Task: estimate the MEAM (force field) result for the (010) surface of MnFe3 in Cmmm (5.9 Å film).
Answer: surface energy 2.14 J/m²

Q: What does DFT-PBEsol give for an orthorhombic TiNbSi₂(010) slab in Immm, no. 71 (slab thickness = 8.9 Å)?
A: The surface energy is 1.51 J/m².

Q: What does DFT-PBE give for the (11-20) surface of Sc2TaNbN4 in P-6m2 (6.2 Å film)?
A: The surface energy is 2.72 J/m².

Q: What does DFT-PBE give for a monoclinic ordered PbS₀.₈Se₀.₂(010) slab in C2/m, no. 12 (slab thickness = 6.4 Å)?
A: The surface energy is 0.50 J/m².

Task: estimate the SevenNet-l3i5 (machine-learned potential) result for an orthorhombic ordered Hg₀.₂Zn₀.₈Se₀.₈Te₀.₂(100) slab in Imm2, no. 44 (slab thickness = 4.2 Å).
Answer: surface energy 0.20 J/m²

Task: estimate the PET-OMAD-S+D3(BJ) (machine-learned potential) result for a trigonal CdPbSeTe(112̄0) slab in P3m1, no. 156 (slab thickness = 6.9 Å).
Answer: surface energy 0.37 J/m²

Q: What does DFT-PBEsol give for a hexagonal sodium antimonide(0001) slab in P6₃/mmc, no. 194 (slab thickness = 18.9 Å)?
A: The surface energy is 0.28 J/m².

Task: estimate the DFT (LDA) result for the (110) face of cubic cesium chloride (CsCl) in Pm3̄m, no. 221 (slab thickness = 8.4 Å).
Answer: surface energy 0.24 J/m²